First-principles data

1. GaAgSSe, 2D sheet: PBE+D4 density of states N(E) averaged over approximately EF ± 0.2 eV 1.096 states/eV per atom
2. Cs in No. 229: WC density of states N(E) averaged over approximately EF ± 0.2 eV 1.288 states/eV per atom, average band velocity magnitude at EF 5.574 10⁵ m/s
3. Al₂NiRu in No. 123: r2SCAN+rVV10 density of states N(E) averaged over approximately EF ± 0.2 eV 0.208 states/eV per atom, average band velocity magnitude at EF 6.702 10⁵ m/s
4. FeAl₃Co₄ in No. 123: DFT (r2SCAN) density of states N(E) averaged over approximately EF ± 0.2 eV 0.391 states/eV per atom, spin polarization near EF 18.31 %, largest local magnetic moment (spin contribution) 2.988 μB
5. In₃NiPd in No. 156, +1.5% strain applied along the [0001] axis: DFT (PBE) density of states N(E) averaged over approximately EF ± 0.2 eV 0.301 states/eV per atom, uniaxial stress (+ tensile, − compressive) 2.085 GPa
6. ZrP in Fm-3m, at 2.5 GPa: DFT (r2SCAN) density of states N(E) averaged over approximately EF ± 0.2 eV 0.441 states/eV per atom, average band velocity magnitude at EF 8.274 10⁵ m/s
7. CuPbTe₂ in No. 123: r2SCAN+D3(BJ) density of states N(E) averaged over approximately EF ± 0.2 eV 0.630 states/eV per atom
8. Al in No. 225, +2% strain applied along the [111] axis: revPBE density of states N(E) averaged over approximately EF ± 0.2 eV 0.389 states/eV per atom, average band velocity magnitude at EF 15.20 10⁵ m/s
9. InAlAs₂ in No. 164: DFT-LDA density of states N(E) averaged over approximately EF ± 0.2 eV 0.434 states/eV per atom
10. InAuSSe in No. 160, at p = 4 GPa: DFT (PBE) density of states N(E) averaged over approximately EF ± 0.2 eV 0.454 states/eV per atom, average band velocity magnitude at EF 5.545 10⁵ m/s
11. PbNa in No. 166: optB88-vdW density of states N(E) averaged over approximately EF ± 0.2 eV 0.627 states/eV per atom, average band velocity magnitude at EF 7.266 10⁵ m/s
12. InB4Ge in Pmmm: DFT (PBE) density of states N(E) averaged over approximately EF ± 0.2 eV 0.295 states/eV per atom